Task: estimate the r2SCAN on HSE06 geometries result for a ruthenium-for-aluminum substitution (Ru_{Al}) in aluminum nitride (charge -1, spin 1, about C3v symmetry, nucleus: Al with 4 N at 1.82 to 1.90 Å, 3.15 Å from the atom with the most spin, mean of 6 alike) (remark: the ground state is unsure; the isotropic part lacks core polarization).
Answer: isotropic component of the aluminum-27 hyperfine interaction 6.27 MHz and axial part b of the aluminum-27 hyperfine interaction (A∥ = A_iso + 2b) -0.61 MHz